crystal	space group	case	theory	remark	specific surface energy [J/m2]
Pd4PtRh	C2/m, monoclinic	(001)-oriented surface, 4.2 Å slab	r2SCAN+SOC	doubtful: it includes the strain energy of another functional's geometry	1.77
RuZr5	C2/m, monoclinic	(100)-oriented surface, 15.4 Å slab	DFT-PBEsol	-	1.69
Ga8Ni6Mg	R-3, rhombohedral	(0001)-oriented surface, 9.6 Å slab	DFT-HSE06	doubtful: it includes the strain energy of another functional's geometry	1.53
BSi2As	I-42d, tetragonal	(110)-oriented surface, 3.6 Å slab	LAK	doubtful: it includes the strain energy of another functional's geometry	1.24
Fe3B2	P4/mbm, tetragonal	(101)-oriented surface, 3.8 Å slab	DFT-PBEsol	-	3.32
Pd3Mg2As2	C2/m, monoclinic	(100)-oriented surface, 9.5 Å slab	DFT-r2SCAN	-	0.79
Co4IrRu	Amm2, orthorhombic	(010)-oriented surface, 6.5 Å slab	DFT-r2SCAN	doubtful: it includes the strain energy of another functional's geometry	2.56
ZnCd3S3Se	Cm, monoclinic	(010)-oriented surface, 8.1 Å slab	optB88-vdW	doubtful: it includes the strain energy of another functional's geometry	0.45
Al2Ni2PtRu	P4mm, tetragonal	(110)-oriented surface, 9.9 Å slab	r2SCAN+rVV10	-	2.27
Cr2Mn3Al	P4/mmm	(110) surface, 7.9 Å film	MACE-MPA-0 (machine-learned potential)	-	2.30
ZnCuHfMg	F-43m, cubic	(110)-oriented surface, 4.5 Å slab	r2SCAN+SOC	doubtful: it includes the strain energy of another functional's geometry	1.37
Ti2CuH2	I4/mmm	(100) surface, 6.2 Å film	r2SCAN+rVV10	-	2.09